Computed values

Si(100)-2×1 surface saturated with H–Si–Si–OH dimers, all oriented the same way within a row, surface O atom (bonded to H and Si; level with the surface's top heavy atom; one of 4 alike)
functional: r2SCAN+rVV10
length of the O–H bond: 0.96 Å
length of the O–Si bond: 1.67 Å

few-layer MoSe₂ (4 layers) with AbA CaC AcA CaC stacking order, sites lettered from the bottom, anions in capitals
functional: HSE06 on r2SCAN+rVV10 geometries
remark: not checked against measurements
Ev(Γ) vs. top-surface vacuum level: -5.446 eV
fraction of the VBM state localized on layer 1 from the bottom: 14 %
fraction of the VBM state localized on layer 2 from the bottom: 43 %
fraction of the VBM state localized on layer 3 from the bottom: 36 %
fraction of the VBM state localized on layer 4 from the bottom: 8 %
CB edge position (0.56 of the way from the zone centre to K) vs. top vacuum level: -3.911 eV

a-In-Ga-O (cation ratio In:Ga = 1:1), In atom (bonded to 6 O; 3.26 Å from the defect) at an O vacancy (charge +2; the missing O was bonded to 2 In and 1 Ga; nearest metals In at 2.1 Å, Ga at 2.5 Å, In at 2.6 Å, In at 3.2 Å and In at 3.3 Å)
functional: LAK on r2SCAN geometries
remark: such values missed their lab check, which had only other elements; a learned potential made the glass; includes a lasting rearrangement of the glass
¹¹⁵In NQCC (C_Q): 203 MHz

clean (110) surface of tungsten, reaction [C5H14NSi]* + Hf(NMe2)4 → NMe2* + [C5H14NSi]Hf(NMe2)3* (Hf(NMe2)4 = tetrakis(dimethylamido)hafnium) at a full inhibitor layer of (dimethylamino)trimethylsilane (bound by SiMe3(NMe2) → SiC5H14N* + ½ H2; 2.0 per nm²), 1.48 nm² cell
functional: r2SCAN+rVV10
d_short(Hf-N) of the reacting pairs at the TS: 2.51 Å
d_long(Hf-N) of the reacting pairs at the TS: 2.97 Å
r‡(N–W) for the reacting atoms: 2.22 Å

SiF(CH₃)₂* → Si(CH₃)₂* + F* on Mo(110)
functional: optB88-vdW//rev-vdW-DF2
remark: the same calculation in rev-vdW-DF2 missed its lab check
barrier height from the adsorbed reactant to the transition state: 0.51 eV

the reaction Ru(C2H5)Cp(CO)2* → Ru(cyclo[CCHCHCHCH])(C2H5)(CO)2* + H* on Ru(0001) precovered with 5.0 O per nm², 1.59 nm² cell
functional: harmonic transition-state theory on rev-vdW-DF2
remark: this method missed its lab check on clean surfaces' barriers; may be too fast, as any rise to the separated fragments isn't counted
log10 of the forward rate constant in s⁻¹ at 200 °C: 9.2
log10 of the forward rate constant in s⁻¹ at 300 °C: 9.7
log10 of the forward rate constant in s⁻¹ at 400 °C: 10.1
base-10 logarithm of the reaction probability per incident gas molecule at 300 °C, if not blocked by the layer: 0.0

HfO₂ in the tetragonal P42/nmc structure with Cd replacing 9.38% of the cations, charge-balanced by vacancies on 4.69% of the O sites, stress-free, one quasi-random Hf29Cd3O61 cell
functional: r2SCAN+rVV10
remark: the tetragonal cell is distorted, and is tetragonal only on average
average transverse effective charge Z*T of Cd: 2.53 e
average transverse effective charge Z*T of Hf: 5.17 e
average transverse effective charge Z*T of O: -2.58 e

one Fe atom on free-standing pristine monolayer GaS, where it lands
functional: r2SCAN+rVV10
q_Bader(Fe): 0.43 e
Hirshfeld atomic spin moment, Fe: 3.60 μ_B
total magnetic moment: 4 μ_B
shortest Fe–S distance d_min: 2.52 Å

MoSi₂ (molybdenum disilicide) [I4/mmm], substitutional iron impurity at the silicon site (Fe_Si)
functional: RPBE
remark: not checked against measurements
ΔEf relative to the most stable Fe site (Mo-rich limit set by E_f = 0 for a native defect): 0.00 eV
ΔEf relative to the most stable Fe site (Si-rich limit set by E_f = 0 for a native defect): 5.15 eV
formation energy relative to the most stable Fe site, at the midpoint of the chemical potential range: 1.13 eV

aqueous-phase rupture of the Si–O linkage by HF in aluminum silicate modeled as the cluster Si(OH)₃-OAl(OH)₂(H₂O), 3 further explicit waters, etchant at 1 mol/L, associative path
functional: LC-ωPBE-D3(BJ)/SMD//B3LYP-D4
remark: this method missed its lab check; the metal has fewer neighbors than in many solids, so may react far more easily than its film; the metal may hold too few waters; forms with a further bridge, which can be much lower, were left out
ΔG‡(25 °C, largest rise from reactants or any earlier minimum): 61.8 kJ/mol
decadic logarithm of the Eyring–Polanyi rate per bond in s⁻¹ at 25 °C with etchant at 1 mol dm⁻³: 2.0

amorphous In-Ga-Zn oxide (In:Ga:Zn = 2:2:1), Zn atom (neighbours O at 1.98, 2.00, 2.01 and 2.19 Å; H at 1.66 Å; nearest metal Ga at 3.02 Å; 1.66 Å from the defect) at interstitial H (charge 0; as H on metal; nearest metals Zn at 1.7 Å, Ga at 1.9 Å, In at 2.9 Å, Ga at 3.1 Å and In at 3.1 Å)
functional: r²SCAN
remark: a learned potential made the glass; the structure isn't a minimum in HSE06; the isotropic part lacks core polarization; this form is never the stable one in HSE06
a_iso(⁶⁷Zn): -23.8 MHz
zinc-67 principal hyperfine parameter A of smallest magnitude: -0.1 MHz
intermediate-magnitude principal value of the ⁶⁷Zn hyperfine tensor: -34.2 MHz
principal ⁶⁷Zn hyperfine coupling constant of largest magnitude: -37.0 MHz

aqueous cleavage of the Si-O bond of Si(C2H5)(OH)2-OSiH3 (a cluster model of a low-k film or a silane's monolayer) by HF, 3 further explicit waters, etchant at 1 mol/L, associative path
functional: PBE0-D3(BJ)/SMD//B3LYP-D4
remark: this method missed its lab check; the change with temperature is unreliable
decadic logarithm of the Eyring–Polanyi rate per bond in s⁻¹ at 80 °C with etchant at 1 mol dm⁻³: 1.0